Calculated properties

Crystal	Space group	Functional	Result
NaY₄Se₅	R-3m, No. 166	r²SCAN+rVV10	volume 24.1 Å³/atom
Be₂Ga₂O₅	C222₁, No. 20	r2SCAN	hole mass in the heaviest direction 33.58 mₑ; holes' distance to the next band at their edge 0.45 eV; electrons' least distance to the next band, among the states near their edge 2.72 eV; holes' least distance to the next band, among the states near their edge 0.30 eV; distance from the electrons' edge to the other spin's 0.00 eV; distance from the holes' edge to the other spin's 0.00 eV